Calculated properties

compound & symmetry & case & theory & remark & a_iso(⁶⁷Zn) [MHz] & ⁶⁷Zn dipolar hyperfine coupling T (A∥ = a_iso + 2T) [MHz] \\
\hline
wurtzite ZnO & P63mc & Na_Zn–Na_Zn complex, charge -1, spin 1/2, about Cs symmetry, nucleus: Zn with 4 O at 1.93 to 2.00 Å, 4.59 Å from the atom with the most spin, mean of 2 alike & DD-PBE0 on HSE06 geometries & the isotropic part lacks core polarization & -1.34 & 0.19 \\